We ran DFT-r2SCAN on Mo16 Ni31 Sb1 (No. 42) and found that its shear elastic modulus is 94 GPa and its E-modulus is 251 GPa.
When the Ge4 Nb2 Ta3(110) surface (No. 14) is calculated with DFT-r2SCAN, the γ_surf is 1.73 J m⁻².
When BiTeO4 (Cc) is calculated with r²SCAN+rVV10, the compression modulus is 94 GPa.
We ran DFT-r2SCAN on O2 Ru1 (No. 205) and found that its mass per unit volume is 7.76 g cm⁻³, its energy relative to competing phases is 74 meV atom⁻¹, its atomization energy per atom is 5.11 eV per atom and its total density of states (TDOS) at EF is 0.41 per eV per atom. Experimentally, O2 Ru1 (P42/mnm) has a cohesive energy of 5.02 eV per atom (heats of formation). Experimentally, O2 Ru1 (tetragonal, P42/mnm) has a density of 6970 kg/m³ (298 K).